Simulation summary

Sr4Cr3O9 (C2), element: Cr
functional: PBEsol+U+V (U and V by linear response)
largest magnetic moment on any atom calculated with PBEsol+U+V: 2.41 μ_B